With r2SCAN on HSE06 geometries, we obtain for C on O's site next to Mg on Al's site in α-Al2O3 (R-3c) (charge -1, spin 1, about C1 symmetry, nucleus: Mg with 5 O at 1.93 to 2.17 Å and 1 C at 2.20 Å, part of the defect, 2.2 Å from the atom with the most spin) (remark: the isotropic part lacks core polarization) a ²⁵Mg isotropic hyperfine coupling constant of -5.88 MHz and a ²⁵Mg axial hyperfine parameter b (A∥ = a + 2b) of -1.32 MHz.